Calculated properties

MgO (magnesium monoxide), Au_Mg center, energetically preferred configuration in each charge state | HSE (remark: not checked against measurements) | elastic dipole P at charge -1, Fermi level at the valence band maximum, with Pij = P δij (positive for expansion of the host) 15.2 eV
zinc-blende Si0.5Ge0.5, Co_i center, ordered alloy, ground-state structure in each charge state | r²SCAN (remark: the spin is unsure; not checked against measurements) | isotropic elastic dipole in charge state 0 (positive for lattice expansion) 2.3 eV
Cu in Fm-3m, interstitial O, in the lowest form on its migration path | RPBE (remark: the same calculation in PBEsol missed its lab check) | triply degenerate eigenvalue of the elastic dipole tensor (> 0 for dilatation of the crystal) 9.6 eV
C (carbon) in #227, Rh_C center, energetically preferred configuration in each charge state | r²SCAN | elastic dipole P at charge +1, Fermi level at the valence band maximum, with Pij = P δij (positive for expansion of the host) 33.4 eV
L12 scandium trialuminide, V_Sc center | GGA-PBEsol (remark: not checked against measurements) | triply degenerate eigenvalue of the elastic dipole tensor (> 0 for dilatation of the crystal) -3.3 eV
GaP (gallium monophosphide), Ga_i center, energetically preferred configuration in each charge state | DD-r²SCAN (remark: not checked against measurements) | elastic dipole P at charge +1, Fermi level at the valence band maximum, with Pij = P δij (positive for expansion of the host) 10.7 eV
Si (elemental silicon), Tc_i center, energetically preferred configuration in each charge state | DD-r²SCAN | elastic dipole P at charge -1, Fermi level at the valence band maximum, with Pij = P δij (positive for expansion of the host) 0.0 eV
Mo (molybdenum), V_Mo center | GGA-PBEsol (remark: this method missed its lab check) | triply degenerate eigenvalue of the elastic dipole tensor (> 0 for dilatation of the crystal) -10.4 eV
CsCl-type ruthenium monoaluminide, In_Ru center | RPBE (remark: not checked against measurements) | triply degenerate eigenvalue of the elastic dipole tensor (> 0 for dilatation of the crystal) 10.4 eV
B2 nickel monoaluminide, Ti_Ni center | GGA-PBEsol (remark: not checked against measurements) | triply degenerate eigenvalue of the elastic dipole tensor (> 0 for dilatation of the crystal) 9.9 eV
fcc Ir in Fm-3m, Pt on Ir's site | GGA-PBEsol (remark: this method missed its lab check) | triply degenerate eigenvalue of the elastic dipole tensor (> 0 for dilatation of the crystal) 2.3 eV
alpha-elemental tantalum, Si_Ta center | GGA-PBEsol (remark: this method missed its lab check) | triply degenerate eigenvalue of the elastic dipole tensor (> 0 for dilatation of the crystal) -5.8 eV